Simulation summary

Crystal & Space group & System & Theory & Remark & Result \\
\hline
WMo6 intermetallic & I4/mmm & - & r2SCAN-L & - & density of states within about 0.4 eV of the Fermi level 0.630 states/eV per atom \\
titanium ruthenium germanide Ti4Ru5Ge & P4/mmm & (110) surface plane, d_slab = 8.6 Å & DFT-r2SCAN & doubtful & density of states within about 0.2 eV of the Fermi level 0.533 states/eV per atom \\
CaAl4 intermetallic & I4/mmm & - & DFT-PBEsol & - & density of states within about 0.4 eV of the Fermi level 0.364 states/eV per atom \\
barium tin oxide BaSn2O3 & Imma & (001) surface plane, d_slab = 15.4 Å & optPBE-vdW & - & electron affinity 3.19 eV \\
ordered Cs0.5Rb0.5NaSe & P4mm & V(Rb)^{×} center, 24-atom supercell & DFT (LDA) & doubtful: the moment doesn't fit the electron count, so bands are partly filled on this k-mesh & net spin moment of the cell 0.817 μB; largest spin moment on one atom 0.223 μB \\
ordered Ge2.5Si1.5C(010) slab & Imm2 & d_slab = 7.3 Å & DFT-r2SCAN & - & surface energy 1.02 J/m2 \\
TiTaCo2Al4 intermetallic & P4mm & Zn(Al) center (next to 4 Co and 4 Ti), 25% Zn-doped & DFT-r2SCAN & - & density of states within about 0.4 eV of the Fermi level 0.654 states/eV per atom \\
Mn4Co3CuZn8 intermetallic & Fmmm & - & DFT-PBEsol & - & density of states within about 0.4 eV of the Fermi level 0.634 states/eV per atom; spin polarisation near the Fermi level -46.40 %; largest spin moment on one atom 2.985 μB \\
LaNiBN & P4/nmm & (100) surface, 5.6 Å film & WC & doubtful & density of states within about 0.2 eV of the Fermi level 0.496 states/eV per atom \\
rubidium magnesium iridium chloride RbMgIrCl6 & P312 & F(i)^{×} center, 27-site supercell, all Δμ = 0 relative to the elemental phases & r2SCAN+rVV10 & - & formation energy -1.46 eV \\
SnCdBeSiP4 & I-4 & - & DFT-r2SCAN & - & formation energy -0.23 eV/atom \\
Fe3Pt2Pd intermetallic & P2/m & - & EAM (force field) & - & volume 12.9 Å³/atom \\
molybdenum tungsten manganese silicide MoW2Mn6Si3 & C2/m & - & WC & - & density of states within about 0.4 eV of the Fermi level 0.543 states/eV per atom \\
Mn3Zr3Ge2Si(10-10) slab & P-62m & d_slab = 22.7 Å & DFT-PBEsol & - & calculated band gap 0.00 eV \\
TaHf3S2TeSe5 & Pm & - & rVV10 & - & calculated band gap 0.00 eV \\
CoPtNi3Al3 intermetallic & P4mm & - & DFT-PBEsol & - & volume 11.8 Å³/atom \\
niobium vanadium molybdenum boride NbVMo2B4 & Amm2 & (010) surface plane, d_slab = 7.9 Å & DFT-PBEsol & - & surface energy 4.29 J/m2 \\
ordered Ta0.5Nb0.5Sn2 & I4/mcm & Pb(Sn) center, 1 in every 16 substituted & r2SCAN+SOC & - & density of states within about 0.4 eV of the Fermi level 0.525 states/eV per atom \\
Rh6HfSiP3 & P-6 & C(P) center, 16.7% C-doped & DFT-r2SCAN & - & lattice constant a 6.902 Å; lattice constant c 3.674 Å; mean distance from the doped site to its 4 nearest neighbours 2.073 Å; change in volume per atom -1.652 % \\
tantalum niobium nitride TaNbN & P2_1/m & (010) surface plane, d_slab = 7.7 Å & DFT-r2SCAN & - & calculated band gap 0.00 eV \\
ordered In0.5Al0.5Bi & I-42d & Zn(In) center, 1 in every 8 substituted & DFT-r2SCAN & - & substitution energy 0.52 eV \\
Pt4NiPd5Cu2 intermetallic & I4/mmm & - & DFT-PBEsol & - & density of states within about 0.4 eV of the Fermi level 1.272 states/eV per atom; spin polarisation near the Fermi level -14.40 %; shear modulus (Hill average) 75.89 GPa; Young's modulus (Hill average) 204.6 GPa; highest zone-centre vibration of the computed cell 238.4 cm⁻¹; largest spin moment on one atom 0.825 μB \\
Ba2SrAg2 intermetallic & P4/mbm & Sr(Ba)^{×} center, 30-atom supercell & DFT-r2SCAN & - & mean outward shift of the defect site's first shell of neighbours -0.055 Å; largest shift of a host atom 0.064 Å \\
ordered CsAuI0.75Br2.25 & Amm2 & - & DFT-PBEsol & - & volume 34.8 Å³/atom \\
RhFeNi2O6 & R3 & neutral Ni-on-Rh antisite, 40-atom cell, from the pure elements & DFT-r2SCAN & - & formation energy 0.07 eV \\
tin gold fluoride SnAu2F8 & P-1 & - & DFT (LDA) & doubtful & electron effective mass 3.50 m_e \\
alpha-MgLiN & F-43m & Cd(Li) center, 1 in every 16 substituted & rVV10 & doubtful & net spin moment of the cell 0.185 μB; largest spin moment on one atom 0.011 μB \\
magnesium zinc telluride MgZn2Te3 & I-4m2 & (100) surface plane, d_slab = 6.5 Å & MS0 & - & calculated smallest direct gap 2.148 eV \\
WIrO4 & Cmmm & (010) surface, 13.4 Å film & DFT-PBEsol & - & density of states within about 0.2 eV of the Fermi level 0.354 states/eV per atom \\
SrHI & - & Se(I) center in a sheet, 1 in every 8 substituted & DFT (LDA) & - & net spin moment of the cell 1 μB; largest spin moment on one atom 0.642 μB \\
MnAl5 & P-62m & (10-10) surface, 12.1 Å film & DFT (LDA) & doubtful: it includes the strain energy of another functional's geometry & surface energy 1.46 J/m2 \\
TaMo3W4B4 & Amm2 & - & DFT-r2SCAN & - & density 13.94 g/cm³; mean distance to the nearest neighbour 2.331 Å; lattice constant a 4.789 Å; lattice constant b 7.871 Å; lattice constant c 7.884 Å; mean distance from Ta to its 15 nearest neighbours 2.787 Å \\